First-principles data

We ran r2SCAN meta-GGA on TiNiSb (titanium nickel antimonide) (No. 129) (remark: without LO-TO splitting) and found that its maximum zone-center phonon frequency (no LO-TO splitting) is 247 cm⁻¹.

We ran HSE06 hybrid DFT on cubic inverse perovskite Ca₃GeO (+1.5% uniaxial strain along [001]) (remark: without LO-TO splitting) and found that its maximum zone-center phonon frequency (no LO-TO splitting) is 340 cm⁻¹.

When ZrNbWPd intermetallic (No. 71) (+2% uniaxial strain along [010], other dimensions held) is calculated with r2SCAN meta-GGA (remark: without LO-TO splitting), the maximum zone-center phonon frequency (no LO-TO splitting) is 238 cm⁻¹.

When Mg₂CdZn₃Te₆ (magnesium cadmium zinc telluride) (No. 156) is calculated with r2SCAN+D4 (remark: without LO-TO splitting), the maximum zone-center phonon frequency (no LO-TO splitting) is 293 cm⁻¹.

We ran optB88-vdW on iridium monoboride (IrB) (No. 187) (remark: without LO-TO splitting) and found that its maximum zone-center phonon frequency (no LO-TO splitting) is 524 cm⁻¹.

We ran DFT (PBEsol) on TaNbAg₃ intermetallic (No. 63) (remark: without LO-TO splitting) and found that its maximum zone-center phonon frequency (no LO-TO splitting) is 205 cm⁻¹.

When GaAl2B2As5 (R3m) is calculated with DFT (PBEsol) (remark: without LO-TO splitting), the maximum zone-center phonon frequency (no LO-TO splitting) is 652 cm⁻¹.

When VW₃ intermetallic (No. 71) is calculated with DFT (PBEsol) (remark: without LO-TO splitting), the maximum zone-center phonon frequency (no LO-TO splitting) is 299 cm⁻¹.